First-principles data

Compound	Case	Functional	Remark	Long-range migration barrier from the deepest site (charge +1) [eV]
hydrogen interstitial defect in amorphous In-W-Zn oxide of metal composition In:W:Zn = 3:1:2	155-atom model no. 3	DD-PBE0	a learned potential made the glass; the activation energy is too high, to judge by measurements on In-Ga-Zn oxides	1.35
interstitial H in amorphous In2O3 (in cells of 150 atoms)	150-atom model no. 1	DFT (r2SCAN)	a learned potential made the glass; the activation energy is too high, to judge by measurements on In-Ga-Zn oxides	1.28
H at an interstitial site in amorphous In-W oxide (In:W = 14:1 at. ratio)	156-atom model no. 4	hybrid DFT (HSE06)	a learned potential made the glass; the activation energy is too high, to judge by measurements on In-Ga-Zn oxides	1.15